Formula	Symmetry	Case	Method	Remark	Result
CH3CH2OH* → CH3CH2O* + H* on EtCp-precovered Rh(111) (1.9 EtCp/nm²)	-	in-plane cell area 1.57 nm²	harmonic transition-state theory on RPBE//rev-vdW-DF2	-	log10 of the backward rate constant in site⁻¹ s⁻¹ at 300 °C and unit coverages 4.9
elementary step CH3OH* → CH3* + OH* over Mo(110) in the presence of 1.7 preadsorbed C6H6 species per nm²	-	in-plane cell area 1.75 nm²	optB88-vdW//rev-vdW-DF2	not checked against measurements	ΔEr (each adsorbed species calculated separately) -1.79 eV
non-crystalline In–Ga–Zn oxide with [In]:[Ga]:[Zn] = 4:1:1	-	In atom (bonded to 6 O; 2.90 Å from the defect) at an O vacancy with one H 3.5 Å away (charge -1; as H on metal; the missing O was bonded to 2 In and 1 Ga; the metals nearest to the vacant site are In at 1.7 Å, In at 1.8 Å, In at 2.1 Å, In at 3.0 Å and In at 3.6 Å)	r2SCAN meta-GGA	such values missed their lab check, which had only other elements; a learned potential made the glass; it may ionize in a larger cell; metals trap two of the electrons, and in HSE06 such forms are almost never as stable as charge +1; the sign means little, as η is near 1	nuclear quadrupole interaction constant C_Q(¹¹⁵In) 135 MHz; ηQ 0.92
bare Ir(111)	-	surface Ir atom (bonded to 9 Ir, and to Cl and Mo of the adsorbate; 0.1 Å above the adsorbate-free surface's top heavy atom) beside the adsorbed product of the step MoCl4* → MoCl3* + Cl* (earlier: MoCl5 dissociates at its bond to Cl), coverage 0.98 per nm²	r2SCAN ΔSCF on r2SCAN+rVV10 geometries	its lab check passed, but had no case like this; the product may have lower forms	Ir 4f7/2 core-level binding energy relative to EF (calibrated against one experimental peak) 60.60 eV; XPS chemical shift of Ir 4f7/2 from the substrate component -0.21 eV; initial-state contribution to the Ir 4f7/2 core-level shift relative to the substrate peak -0.24 eV; final-state term of ΔEB(Ir 4f7/2) relative to the substrate peak 0.03 eV
reaction RuF* → Ru* + F* on Ru/Si-terminated CsCl-type RuSi(110) precovered with 4.1 F per nm²	-	in-plane cell area 0.97 nm²	harmonic transition-state theory on RPBE//rev-vdW-DF2	the surface itself rearranges	lg(k_fwd/s⁻¹) at 200 °C 1.5; lg(k_fwd/s⁻¹) at 300 °C 3.4; lg(k_fwd/s⁻¹) at 400 °C 4.8; log10 of the backward rate constant in site⁻¹ s⁻¹ at 300 °C and unit coverages 6.0
H interstitial in 3:1:2 (In:W:Zn) amorphous In-W-Zn oxide	-	sample-averaged, EF = CBM, ½H2 reference	HISS	a learned potential made the glass; the activation energy is too high, to judge by measurements on In-Ga-Zn oxides	combined formation (lowest) and long-range migration energy, E_f + Eb, in the +1 charge state 0.94 eV
non-crystalline In–Ga–Zn oxide with [In]:[Ga]:[Zn] = 3:2:1	-	O atom (of a hydroxyl; neighbours In at 2.07 Å (which has 5 O), In at 2.14 Å (6 O); H at 0.976 Å; 0.98 Å from the defect) at interstitial H (charge +1; as a hydroxyl; nearest metals In at 2.6 Å, Ga at 2.6 Å, In at 2.8 Å, In at 3.1 Å and In at 3.1 Å)	r2SCAN with half a core hole	such values missed their lab check; a learned potential made the glass; includes a lasting rearrangement of the glass	O K-edge absorption onset shift relative to the same atom without the defect 0.84 eV; centre-of-gravity shift of the O K-edge absorption spectrum with respect to the same atom in the defect-free cell 1.29 eV
reaction cyclo[CCHCHCHCH]* → cyclo[CCCHCHCH]* + H* on Si-terminated PtSi(011) (axes b < a < c) precovered with 12.7 Pt per nm²	-	in-plane cell area 1.58 nm²	harmonic transition-state theory on rev-vdW-DF2	this method missed its lab check on clean surfaces' barriers; the surface itself rearranges; the layer rearranges into a lower form than its reference; an adsorbed state may be short-lived; the layer has a lower arrangement that the search missed; counts from the reactant's rearranged layer; the top may be too high, as its layer is in a higher form than the reactant's; the layer is metastable	lg(k_fwd/s⁻¹) at 200 °C 3.0; lg(k_fwd/s⁻¹) at 300 °C 4.9; lg(k_fwd/s⁻¹) at 400 °C 6.1
4H-silicon carbide	-	complex of a F interstitial and Mg incorporated on the Si sublattice (F_{i}–Mg_{Si}), most stable configuration of each charge state	r2SCAN meta-GGA	the spin is unsure; not checked against measurements	(1+/0) level relative to the valence band maximum 0.31 eV; ∂(ε(+1/0) − E_VBM)/∂P 0 meV/GPa; ∂(E_CBM − ε(+1/0))/∂P 2 meV/GPa
HfZrO4	Pc	interstitial N, net spin 1 μB at charge -2 and 0 μB at charge -3	DD-r2SCAN	one charge is never the lowest (negative U); the same atoms are lower as another defect; the host also self-traps holes; such values missed their lab check	vertical luminescence energy for valence-band hole capture, initial defect charge -3 1.66 eV; vertical photoionization energy for hole emission from charge state -2 4.88 eV
freestanding (001)-oriented ZrO2 thin film 6 cation layers thick, cut from the ferroelectric orthorhombic Pca2_1 phase	-	polar axis along c, 1×2 supercell (53 Å²) with 2 OH⁻ adsorbed on the positive surface and 2 H⁺ on the negative surface, 2 Ga substituting for Zr and 1 oxygen vacancy, dopants in the outermost cation layer of the positive polar surface	one-shot HSE06 on r2SCAN+rVV10 orbitals and geometries	not checked against measurements; includes a lasting rearrangement of the host; sensitive to the arrangement of H; the k-mesh can miss a band edge	ionization potential of the positively poled surface 7.30 eV; VBM depth below the vacuum level of the negative polar face 6.69 eV; χ (P⁺ surface) 2.17 eV; E_vac − E_CBM at the negative polar face 1.55 eV; calculated energy band gap (counting any surface states) 5.13 eV
(101) surface of α-cristobalite SiO2 with a single-silanol density of 4.9 nm⁻²	-	Ga atom (in C2H6GaO3; bonded to O and C, and to 2 O of the surface) of the adsorbed product of the step O-GaMe2* + O3 → O-GaMe(OOOMe)* (earlier: GaMe3 binds at O-H and loses Me as CH4), adsorbed at an areal density of 0.61/nm²	PBEsol ΔSCF on r2SCAN+rVV10 geometries	not checked against measurements; the product may have lower forms	Ga 2p3/2 binding energy minus that of Ga bonded to 3 C in gaseous trimethylgallium 0.23 eV